According to HSE06, a H interstitial neighboring Sn replacing Si in α-quartz silica (space group P3_221) (charge 0, spin 1/2, about C1 symmetry, nucleus: O with 1 Si at 1.60 Å and 1 Sn at 2.01 Å, 2.01 Å from the atom with the most spin) has a p contribution to the site's PAW-sphere spin magnetisation of 0.108 electrons.

At the HSE06 level, a missing O atom neighboring La replacing Hf in monoclinic hafnium oxide (charge +2, spin 1/2, on the O site with 3 Hf at a mean 2.08 Å, about C1 symmetry, nucleus: O with 2 Hf at 1.98 to 2.17 Å and 1 La at 2.40 Å, 2.39 Å from the atom with the most spin) shows a p contribution to the site's PAW-sphere spin magnetisation of 0.206 electrons.